At the r²SCAN+SOC level, the (100) surface of Sc5SbSe5 (C2/m) (5.8 Å film) shows a conduction band minimum below the vacuum level of 3.61 eV. At the r²SCAN+SOC level, the (100) surface plane of K2NiF4-type strontium orthotitanate (9.7 Å film) shows a conduction band minimum below the vacuum level of 1.94 eV. At the vdW-DF-C09 level, a sheet of TiS2I2 (P-1) (1 layer) shows a conduction band minimum below the vacuum level of 5.04 eV. According to HSE12s, the (100) surface plane of TiSiC<sub>2</sub> (P-4m2, tetragonal) (14.3 Å film) has a conduction band minimum below the vacuum level of 3.59 eV.